r²SCAN run on low-density amorphous InGaZnO4 (4.75 g/cm³), Ga atom (bonded to 4 O; 3.27 Å from the defect) at interstitial H (charge -1; as H on metal; nearest metals Zn at 1.7 Å, In at 1.8 Å, Zn at 2.9 Å, In at 3.2 Å and Ga at 3.3 Å) (remark: not checked against measurements; a learned potential made the glass; usually not the lowest form at this charge; without the cell's charged background, about 0.2 eV higher per unit of positive charge; with the core hole its sign may differ) finished: initial-state Ga 1s binding-energy shift (relative to its element's mean in the defect-free film) = -0.37 eV, initial-state Ga 1s binding-energy shift (relative to the same atom without the defect) = -0.46 eV